Sc$_2$ZrS$_3$ (P6$_3$/mmc), neutral S vacancy (next to 3 Sc and 3 Zr), 36-atom simulation cell by HSE06 => electronic DOS in a window of about ±0.4 eV centered on the Fermi energy 0.376 states/eV per atom
L12 Ni$_3$Ge, Au replacing Ni, 16.7% Au substitution by MS-PBEl => electronic DOS in a window of about ±0.4 eV centered on the Fermi energy 0.592 states/eV per atom
A15 V$_3$Co, Au replacing Co, on 1 of 8 sublattice sites by AM05 => electronic DOS in a window of about ±0.4 eV centered on the Fermi energy 1.181 states/eV per atom
Zr3IrRhAuZn3 (P3), Cd substituting for Zn, 1 in 9 by HISS => electronic DOS in a window of about ±0.4 eV centered on the Fermi energy 0.453 states/eV per atom
LaRhSn$_5$ (P4/mmm) by rev-vdW-DF2 => electronic DOS in a window of about ±0.4 eV centered on the Fermi energy 0.492 states/eV per atom
Nb, Gd at a substitutional site, on 1 of 32 sublattice sites by PBEsol => electronic DOS in a window of about ±0.4 eV centered on the Fermi energy 1.412 states/eV per atom, DOS spin polarization near E$_F$ 0.55 %, total spin magnetic moment of the cell 7.596 μB, maximum site-projected spin moment 7.049 μB
MnPd5Si (P4/mmm), neutral Pd vacancy (11-fold site), 28-atom cell by r2SCAN => electronic DOS in a window of about ±0.4 eV centered on the Fermi energy 0.344 states/eV per atom, DOS spin polarization near E$_F$ 8.76 %, total spin magnetic moment of the cell 17.43 μB, maximum site-projected spin moment 4.303 μB
NiAs-type PtSn (P63/mmc), Ge substituting for Sn, 25% Ge by rVV10 => electronic DOS in a window of about ±0.4 eV centered on the Fermi energy 0.438 states/eV per atom